Computed values

Q: What does r2SCAN give for AlGaN2 [P4/mmm]?
A: The AlN–GaN mixing energy (Fm-3m endmembers as reference) is 41.08 meV/atom.

Q: What does LDA give for Al1 Ga3 N4 [Pm-3m, cubic] (remark: doubtful: it includes the strain energy of another functional's geometry)?
A: The AlN–GaN mixing energy (Fm-3m endmembers as reference) is 25.95 meV/atom.